{"compound": "KAu(SO4)2", "space_group": "C2/c, No. 15", "system": "hole carriers", "method": "HSE06 + SOC", "remark": "The holes are so heavy that they may hop rather than move in bands, which the calculation assumes", "Seebeck coefficient at 600 K (doping 1e+18 per cm³) [μV/K]": 769, "Seebeck coefficient at 600 K (doping 1e+19 per cm³) [μV/K]": 571, "Seebeck coefficient at 600 K (doping 1e+20 per cm³) [μV/K]": 372, "Seebeck coefficient at 600 K (doping 1e+21 per cm³) [μV/K]": 168}